Pt8Pb [I4/mmm] / r²SCAN / bulk modulus B$_0$ 234 GPa